Ba2CaMg3P4 [P4_2/mcm, No. 132] | r²SCAN+rVV10 | density: 3.35 g/cm³ | energy above competing phases: 104 meV/atom | cohesive energy: 3.73 eV/atom
Mn3Os [Immm, No. 71] | r2SCAN | density: 10.70 g/cm³ | cohesive energy: 4.53 eV/atom | states at Fermi level: 0.52 per eV per atom
Cs2Ta3I6Cl3 [R-3] | rev-vdW-DF2 | density: 5.07 g/cm³ | energy above competing phases: 32 meV/atom
AmCmO3 [P3m1, No. 156] | r2SCAN | density: 11.99 g/cm³ | energy above competing phases: 16 meV/atom | cohesive energy: 6.26 eV/atom
LuBiSe3 [C2/m] | r²SCAN+rVV10 | density: 7.17 g/cm³ | cohesive energy: 4.23 eV/atom
Cs2CrI4 [P4/mmm, No. 123] | r2SCAN | density: 3.68 g/cm³ | energy above competing phases: 21 meV/atom | cohesive energy: 2.69 eV/atom
FeCl2F [Fddd] | r²SCAN+U | density: 2.74 g/cm³ | energy above competing phases: 50 meV/atom
CaBe2B2O6 [P1] | r2SCAN | density: 3.13 g/cm³ | energy above competing phases: 86 meV/atom | cohesive energy: 6.42 eV/atom
Rb2MgH4 [Pnma] | r2SCAN | density: 2.31 g/cm³ | energy above competing phases: 27 meV/atom | cohesive energy: 2.09 eV/atom
GeS [R3m, No. 160] | r²SCAN+rVV10 | density: 4.23 g/cm³ | energy above competing phases: 97 meV/atom | cohesive energy: 3.77 eV/atom; vs expt.: GeS (Pnma): cohesive energy = 715 kJ/mol (heats of formation); GeS (amorphous): density = 3.31 g/cm³ (red-brown form, specific gravity)
Co2(AsO4)(OH) [Cc, No. 9] | r²SCAN+U | density: 4.43 g/cm³ | energy above competing phases: 54 meV/atom
AgSO4 [Ibam, No. 72] | r2SCAN | density: 4.13 g/cm³ | energy above competing phases: 20 meV/atom | cohesive energy: 3.86 eV/atom
HoBS3 [P6_3/m, No. 176] | r²SCAN+rVV10 | density: 4.15 g/cm³ | energy above competing phases: 125 meV/atom
RbCu3O2 [C2/c, No. 15] | PBEsol | density: 4.21 g/cm³
CrTi2O5 [Cmcm, No. 63] | r²SCAN+U | density: 4.15 g/cm³ | energy above competing phases: 43 meV/atom
V2GaC MAX phase | r2SCAN | density: 6.48 g/cm³ | energy above competing phases: -59 meV/atom | cohesive energy: 5.54 eV/atom | states at Fermi level: 0.58 per eV per atom; vs expt.: density = 6.39 g/cm³ (theoretical density from lattice parameters)